Simulation summary

| formula | space group | case | method | remark | result |
|---|---|---|---|---|---|
| CdSe | P63mc, No. 186 | substitutional Hg solute on the Cd site at the (0001) deformation fault (I2), net charge 0, measured from its energy on the bulk site | PBEsol on rescaled r2SCAN geometries (VASP) | not checked against measurements | segregation energy in a cubic-stacked layer 0.4 Å from the fault centre towards the cation face -0.009 eV; relative energy of the site in a cubic-stacked layer 3.1 Å from the fault centre towards the anion-terminated face -0.003 eV |
| clean Ge(111)-(2×2) with adatoms | - | reaction GeH3CH3(g) → GeH2CH3* + H* (dissociative adsorption; GeH2CH3 goes to the Ge rest atom and H to the Ge adatom) at an adatom and the nearest rest atom (bare Ge and bare Ge), 1.66 nm² simulation cell | r2SCAN+rVV10 | - | ZPE contribution to the surface reaction barrier Ea, referenced to the adsorbed reactant -0.06 eV; zero-point vibrational contribution to the energy of the activated complex, relative to the separated reactants -0.05 eV; ZPE(adsorbed state before reaction) − ZPE(separated reactants) 0.01 eV; ZPE correction to the reaction energy, separated reactants → product 0.01 eV |
| an extra Ge atom in amorphous TiO2 | - | charge +4, Fermi level at mid-gap, mean over cells' lowest sites | HSE06 on r2SCAN geometries | not checked against measurements; a learned potential made the glass | insertion energy relative to an isolated Ge atom -7.51 eV |
| Ni3Si | Pm-3m, No. 221 | vacancy-mediated migration of Cr, replacing nickel, with a nickel-site vacancy as its partner | DFT (r2SCAN) | not checked against measurements; an upper bound; activation energies built on it missed their lab check | migration barrier in all three dimensions 1.05 eV; E_saddle,max (solute hops) − E_min (solute–vacancy pair) 0.79 eV |
| gaseous InMe(SMe) | - | name: (methanethiolato)(methyl)indium | binary-encounter-Bethe (BEB) theory on Hartree-Fock orbitals with an ωB97M-V threshold | this method missed its lab check | peak electron-impact TICS 14.2 Å² |
| NiSi | Pnma, No. 62 | random substitution of silicon by fluorine, 12% of Si sites, equivalent to 6.2 per 100 total lattice sites | DFT (PBEsol) | many defects may have changed form on relaxing; a cell changed shape, which a film might not allow | RMS atomic displacement from lattice sites 0.19 Å; ε₁,max over all cells, relative to the perfect crystal at equal volume, ±2 points 5.2 % |
| OH-terminated α-cristobalite SiO2(101) with 4.9 single Si-OH groups per nm² | - | band of the Si-O stretch of O bonded to Hf and Si (one mode per cell) at the reacting site after the step O-H* + HfCp2Me2 → O-Hf(C5H5)2Me* + CH4, slab model with a cell area of 1.6 nm² | rev-vdW-DF2 | not checked against measurements; the product may have lower forms | integrated IR absorption intensity per cell, polarised along the surface normal 72 km/mol |
| first-order saddle point for OH⁻-induced cleavage of the Ta-O bond of TaO(OH)2-OTaO(OH)2 (Ta2O5 cluster), in water | - | 2 further explicit waters, etchant at 1 mol/L, hydrolysis; at this point: Ta-O breaks and H transfer | ωB97M-V/SMD//B3LYP-D4 | - | Ta-O Wiberg bond order (bond to the leaving group) 0.05; central Ta atomic charge (IAO) 1.91 e; IAO partial charge of the leaving oxygen atom -0.84 e |
| aqueous Si-O scission with H3PO4 as the etching species (Si(OH)3-OSiH3 cluster for SiO2) | - | associative pathway, 3 additional explicit waters, etchant concentration 1 mol/L | LC-ωPBE-D3(BJ)/SMD//B3LYP-D4 | this method missed its lab check | ΔGRC relative to isolated reactants (T = 25 °C) 16.5 kJ/mol |
| ZrSi2 | Cmcm, No. 63 | Pt impurity, chemical potentials bounded by the elemental phases or spontaneous vacancy formation, competing compounds not considered | optB86b-vdW on r2SCAN geometries | the same calculation in r2SCAN missed its lab check; this route is in doubt | equilibrium activation energy for diffusion by the Zr vacancy mechanism, relative to its most stable site (Zr-rich limit) 11.21 eV; activation energy for Zr-vacancy-mediated diffusion at equilibrium under Si-rich conditions, referenced to the most stable site 6.18 eV |
| a-In-Ga-O (cation ratio In:Ga = 2:1) | - | O atom (of a hydroxyl; neighbours In at 2.11 Å (which has 5 O), Ga at 2.18 Å (5 O), In at 2.29 Å (5 O); H at 0.978 Å; 0.98 Å from the defect) at interstitial H (charge -1; as a hydroxyl; nearest metals Ga at 2.5 Å, In at 2.6 Å, In at 2.7 Å, Ga at 2.8 Å and In at 3.5 Å) | LAK ΔSCF on r2SCAN geometries | a learned potential made the glass; it may ionize in a larger cell; metals trap two of the electrons, and in HSE06 such forms are almost never as stable as charge +1; without the cell's charged background, about 0.2 eV higher per unit of positive charge | EB(O 1s) − ⟨EB(O 1s, defect-free film)⟩ 1.66 eV |
| gaseous Zr(NH2)2 | - | name: diamidozirconium | G0W0@ωB97X-D3(BJ)//ωB97X-D3(BJ) | not checked against measurements; a ground state's spin is unsure; spin-contaminated | binding energy of occupied level 1 counted down from the HOMO, degenerate levels counted once 6.0 eV; binding energy of occupied level 2 counted down from the HOMO, degenerate levels counted once 6.0 eV; binding energy of occupied level 3 counted down from the HOMO, degenerate levels counted once 9.6 eV; binding energy of occupied level 4 counted down from the HOMO, degenerate levels counted once 10.0 eV; binding energy of occupied level 5 counted down from the HOMO, degenerate levels counted once 12.5 eV; binding energy of occupied level 6 counted down from the HOMO, degenerate levels counted once 13.1 eV |
| TiO2 (anatase, 16 f.u.) with Y on 1 of the Ti sites and Cl on 1 of the O sites | - | most favorable arrangement found, no external stress | r2SCAN+rVV10 | this method missed its lab check; the rutile cell can't hold a distortion that may lower it; these methods wrongly put other TiO2 phases below rutile | energy relative to rutile 38.7 meV per formula unit |
| a-In-Ga-O (cation ratio In:Ga = 1:2) | - | O atom (bonded to 1 In and 2 Ga; 3.94 Å from the defect) at an O vacancy (charge +2; the missing O was bonded to 2 In and 2 Ga; nearest metals Ga at 2.3 Å, In at 2.4 Å, Ga at 2.4 Å, In at 2.4 Å and Ga at 3.3 Å) | LAK on r2SCAN geometries | such values missed their lab check; a learned potential made the glass | ¹⁷O QCC (C_Q) 5.95 MHz |
| amorphous In-Ga-Zn oxide (In:Ga:Zn = 2:1:3) | - | O atom (neighbours Zn at 1.83 Å (which has 3 O), Zn at 1.96 Å (4 O), Zn at 2.02 Å (4 O), In at 2.40 Å (6 O); 2.82 Å from the defect) at an O vacancy (charge +2; the missing O was bonded to 1 Ga and 3 Zn; nearest metals Zn at 2.2 Å, Ga at 2.2 Å, Zn at 2.2 Å, Zn at 2.6 Å and Ga at 3.2 Å), 1 eV broadening, energy scale calibrated to ZnO's measured peak | r2SCAN with half a core hole | not checked against measurements; a learned potential made the glass; includes a lasting rearrangement of the glass | oxygen K-edge photoabsorption cross section at peak 1 of 4 1.00 Mb; O K-edge XAS peak cross-section (peak 2 of 4) 1.03 Mb; σ_abs at the 3rd of 4 O K-edge peaks 0.67 Mb; peak absorption cross section σ_peak at the oxygen K edge (4th peak out of 4) 0.52 Mb |
| β-Ga2O3 | C2/m | Al on Ga's site next to a vacancy of O, on the Ga site with 6 O neighbours at a mean 2.00 Å and the O site with 4 Ga neighbours at a mean 2.01 Å, net spin 0 μB at charge +2 and 1 μB at charge +1, in a metastable form at charge +1 | DD-r2SCAN | one charge is never the lowest (negative U); it has rearranged away from the named sites; the pair isn't bound at some charges; the host also self-traps holes; such values missed their lab check | spectral width of the emission at T = 0 K (h⁺ capture, initial q = +1) 0.55 eV |
| β-Si3N4(0001) with 6.0 NH2/nm² and 6.0 NH/nm² | - | band of the umbrella of CH3 bonded to N (2 modes per cell) at the reacting site before the step N-Hf(NH2)(NEtMe)2* + NH3 → N-Hf(NH2)2(NEtMe)* + HNEtMe (earlier: Hf(NEtMe)4 binds at N-H and loses NEtMe as HNEtMe, then NH3 replaces the grafted group's NEtMe with NH2, releasing HNEtMe), slab model with a cell area of 1.5 nm² | r2SCAN+rVV10 | not checked against measurements | integrated IR absorption intensity per cell, polarised along the surface normal 0.4 km/mol |
| bilayer of H-WSTe (S-W-Te from the bottom) sliding from AbA BaB to AbA CbC stacking | - | stacking order: bottom → top, anions: uppercase | rev-vdW-DF2 | not checked against measurements | a (constrained to the monolayer lattice constant aML) 3.346 Å |
| reaction Co(iPr-amd)* + O* → Co* + CH3CH(CH3)NC(CH3)(O)NCH(CH3)CH3* on Co(0001) | - | iPr-amd: N,N'-diisopropylacetamidinate | harmonic transition-state theory on optB88-vdW//rev-vdW-DF2 | the same calculation in rev-vdW-DF2 missed its lab check on barriers; the path's real top is probably higher; only an estimate, as no saddle converged | log10 of the forward rate constant in s⁻¹ at 200 °C, per site at unit coverages -9.7; log10 of the forward rate constant in s⁻¹ at 300 °C, per site at unit coverages -6.0; log10 of the forward rate constant in s⁻¹ at 400 °C, per site at unit coverages -3.4; log₁₀(k_−1/s⁻¹), reverse step, per site with θ = 1 for each reacting adsorbate, T = 300 °C 9.0 |
| monoclinic ZrO2 | P21/c, No. 14 | N-Si pair (N_O–Si_Zr), charge +2, spin 1/2, on the O site with 3 Zr at a mean 2.09 Å, about C1 symmetry, nucleus: O with 1 Si at 1.71 Å and 2 Zr at 2.16 to 2.21 Å, 2.38 Å from the atom with the most spin | PBEsol on HSE06 geometries | - | isotropic part of the ¹⁷O hyperfine tensor -22.3 MHz; electron–nuclear dipolar coupling constant T for ¹⁷O (A∥ = A_iso + 2T) -7.66 MHz; ¹⁷O quadrupolar coupling constant CQ -3.41 MHz; Voronoi spin population of the atom 0.049 electrons |
| tetragonal SrTiO3(001) with a TiO2 top layer, originally bare, after O-to-F substitution of 7.4 O per nm² at 2 F per replaced O | - | in-plane supercell area: 1.21 nm2 | r2SCAN+rVV10 | a rebuilt layer, which a real surface needn't reach; from a provisional projection; the slab may be too thin | back-bond strength as mean ICOHP before modification, Ti–O bonds that stay intact at surface Ti bonding to 1 added F -4.61 eV; ⟨ICOHP⟩ of intact Ti–O backbonds, after modification, surface Ti with 1 added F -4.86 eV |
| a-In-Zn-O (cation ratio In:Zn = 1:2) | - | Zn atom (bonded to 4 O; 3.31 Å from the defect) at an O vacancy (charge +2; the missing O was bonded to 2 In and 2 Zn; nearest metals Zn at 1.7 Å, In at 2.2 Å, In at 2.3 Å, Zn at 2.9 Å and Zn at 3.2 Å) | LAK on r2SCAN geometries | such values missed their lab check; a learned potential made the glass | nuclear quadrupole coupling constant C_Q of ⁶⁷Zn 25.8 MHz |
| Ti5Si3 | P63/mcm | Sb on Si's site | PBEsol on r2SCAN geometries | not checked against measurements | Sb impurity formation energy, referenced to bulk Sb and bulk Si 0.96 eV |
| a-InGaZnO (In:Ga:Zn = 1:4:1) | - | Ga atom (bonded to 5 O at 1.82 to 2.14 Å), quenched sample no. 5, free of defects | HSE06 on r2SCAN geometries | such values missed their lab check; a learned potential made the glass | ⁷¹Ga quadrupole coupling constant (C_Q) -14.2 MHz |
| amorphous Ga-Zn oxide (Ga:Zn = 5:1) | - | Ga atom (neighbours O at 1.84, 1.84 and 1.94 Å; H at 1.54 Å; nearest metal Ga at 2.96 Å; 1.54 Å from the defect) at an O vacancy holding one H (charge -1; as H on metal; the missing O was bonded to 3 Ga; nearest metals Ga at 1.8 Å, Ga at 1.8 Å, Ga at 1.9 Å, Zn at 3.6 Å and Ga at 3.6 Å) | LAK ΔSCF on r2SCAN geometries | not checked against measurements; a learned potential made the glass; metals trap two of the electrons; without the cell's charged background, about 0.2 eV higher per unit of positive charge | EB(Ga 2p) − ⟨EB(Ga 2p, defect-free film)⟩ -0.46 eV |
| diamond cubic Si | Fd-3m, No. 227 | As-S pair (As_Si–S_Si), charge 0, spin 1/2, about Cs symmetry, nucleus: As with 3 Si at 2.37 Å, part of the defect, 4.01 Å from the atom with the most spin | PBEsol on HSE06 geometries | the cell is far too small for this state | CQ(⁷⁵As) -82.2 MHz; Voronoi spin population of the atom 0.008 electrons |
| the gas-phase ion-pair formation e⁻ + CoCp(CO)(CNMe) → CoCp(CO)⁺ + CNMe⁻ (as loosely held pieces) + e⁻ | - | CNMe: methyl isocyanide | PBE0-D3(BJ)//ωB97X-D3(BJ) | not checked against measurements; the double hybrid and the other functionals disagree; a ground state's spin is unsure | thermodynamic threshold energy at 0 K 8.94 eV |
| bare Cu(100) following sulfur adsorption, 11.8 × 10¹⁴ cm⁻² S added | - | removal of one surface atom as Cu(g), in-plane supercell area: 1.01 nm2 | rev-vdW-DF2//r2SCAN+rVV10 | not checked against measurements; a rebuilt layer, which a real surface needn't reach; an upper bound | lowest removal energy found among the sites, with any ligands supplied by the surface 3.84 eV |
| 2H-MoS2 (P63/mmc) with a substitutional Sn_Mo density of 7.7×10²⁰ cm⁻³ (4.17% of the Mo sublattice) | - | bulk layered crystal, periodic array of neutral dopants, at the undoped r2SCAN+rVV10 lattice, a competing form, site symmetry -6m2 | r2SCAN+rVV10 | not checked against measurements | ΔE relative to the preferred form with site symmetry mm2 0.03 eV; average Sn nearest-neighbor distance 2.528 Å; Sn displacement from the substitutional site 0.00 Å; net magnetisation per impurity atom 1.98 Bohr magnetons |
| reaction Ni(CH2CHCH2)* + O* → Ni* + CH2CHCH2O* on Ni(111) | - | - | rev-vdW-DF2 | this method missed its lab check; only an estimate, as no saddle converged | energy barrier measured from the isolated adsorbed reactants 1.52 eV |
| amorphous InGaZnO4 capped with amorphous HfO2 | - | Hf atom (bonded to 8 O at 1.99 to 2.49 Å; 2.0 Å from the defect's centre; 5.3 Å into the amorphous HfO2 from the interface) at an O vacancy (charge +2; 3.7 Å into the amorphous HfO2 from the interface) in a stack | r2SCAN ΔSCF on HSE06 geometries | atoms' shifts narrowly missed their lab check; one small model of the interface; includes a wider rearrangement of the stack; the frozen core made Hf's shifts 21% too large in test molecules | Hf 4f binding energy shift with respect to the same atom without the defect 0.67 eV |
| clean Mo(110) surface | - | band of the Ti-Cl stretch of Cl bonded to Mo and Ti (one mode per cell) at the reacting site after the step TiCl2* → TiCl* + Cl* (earlier: TiCl4 dissociates at its bond to Cl, then the fragment gives Cl to the face), slab model with a cell area of 1.1 nm² | r2SCAN+rVV10 | such values missed their lab check in r2SCAN+rVV10; the product may have lower forms | wave number (harmonic) 335 1/cm |